{"compound": "CaMgGa2Al", "space_group": "I-4m2", "method": "MACE-MPA-0 (machine-learned potential)", "elastic constant C44 [GPa]": 31.09, "Voigt-Reuss-Hill Poisson ratio ν_VRH": 0.253, "longitudinal sound velocity v_l (polycrystalline) [km/s]": 4.943, "shear sound speed (polycrystalline) [km/s]": 2.842, "elastic Debye temperature θ_D [K]": 338.4}
{"compound": "Pd7Ti2", "space_group": "C2/m", "system": "on the lattice of Ti2Ni7", "method": "LDA", "electronic density of states near the Fermi level (within about 0.2 eV) [states/eV per atom]": 0.680}